Calculated properties

| crystal | symmetry | theory | remark | result |
|---|---|---|---|---|
| MnCr3(PO4)4 | Pm | r2SCAN+U shifted to the HSE06 gap | - | onset of direct absorption at 1 per μm 2.93 eV; calculated onset above band gap 0.04 eV; onset of direct absorption at 10 per μm 5.22 eV; direct absorption at 589 nm 0.00 per μm; efficiency of an ideal solar cell 0.5 μm thick by direct absorption 4.8 % |
| PtIrCo₁₄ | P4/mmm, tetragonal | r2SCAN | - | mean Bader charge (Co) 0.13 e; mean Bader charge (Ir) -0.87 e; mean Bader charge (Pt) -0.92 e |
| RuMnYSi₂ | I4̄m2, tetragonal | r2SCAN | - | electrons per atom (filled shells, Si 3p) 3.0; band centre from the Fermi level (filled shells, Si 3p) -3.52 eV |
| PdFrPo | C2/m, monoclinic | r2SCAN+rVV10 | - | absorption of a small sphere in water (400 to 700 nm) 9.3 μm²/μm³; absorption of a small sphere in water (700 to 1350 nm) 13 μm²/μm³ |
| CrSO₄F | P1̄, triclinic | r2SCAN+U | - | electron mass (at 9° from the normal to the ab plane) 2.3 m_e; electron mass (at 9° from [1−10]) 2.4 m_e; electron mass (at 3° from [110]) 21 m_e |
| Ba5Al5Sn | P-6m2 | r2SCAN | - | permittivity at 633 nm (ε1) 2.3; permittivity at 633 nm (ε2) 19 |
| CuRu₂La₂ | Immm, orthorhombic | r2SCAN | elastically unstable | density 8.61 g/cm³ |
| MnSbTe4 | C2/m | r2SCAN+rVV10 | - | net moment 0.49 μB per atom |